Simulation summary

Crystal	Space group	Method	Formation energy referenced to the Pmc21 phases of Ga2AsSb and Ga2PSb [meV per atom]
ordered GaAs0.25P0.25Sb0.5	Pm	PW91	2.224